Computed values

PtIrZr4 (No. 124), neutral vacancy on the Ir sublattice (V_Ir), 24-atom cell by optPBE-vdW (remark: doubtful: the average over energy may be far from the value at the Fermi level itself, and can even change the other way) -> DOS within ~0.4 eV of E_F 1.255 states/eV per atom
PtIrZr2Si2(1 0 0) surface (No. 31), 7.8 Å film by DFT-PBEsol -> DOS within ~0.2 eV of E_F 0.748 states/eV per atom
Bi2STeI2, neutral S on the Te site (S_Te) in a sheet, 36-atom cell by DFT-HSE06 -> thickness between the outermost atoms 3.955 Å, mean radial displacement of the defect's first coordination shell (positive outward) -0.018 Å, maximum host-atom displacement 0.089 Å
GaTa4Te4Se4 (No. 216), Ge replacing Ga (Ge_Ga), 1 in 4 by BEEF-vdW (remark: doubtful: it includes the strain energy of another functional's geometry) -> energy of substitution 1.12 eV